DFT results

* (111)-oriented CaF₂ surface, reaction Ca* + 2 F* + SiH4(g) → Ca vacancy + CaHF(g) + SiH3F(g) at a top Ca atom (originally bonded to 7 F), simulation cell with a 1.52 nm² cross-section parallel to the surface: r²SCAN+rVV10 (remark: this method missed its lab check on which materials etch) overall energy of reaction per atom etched 7.68 eV
* bilayer of GaSe-type GaInS2 (S-Ga-In-S from the bottom) on SnSe2 midway between AbC AccA and AbC BaaB stacking, stacking listed bottom to top, anions in uppercase, layers strained to a common in-plane lattice constant: rev-vdW-DF2 (remark: not checked against measurements; sensitive to the choice of valence shells) energy relative to AbC AccA stacking 14.57 meV per unit cell, d_int (distance between the layers' facing atomic planes) 3.193 Å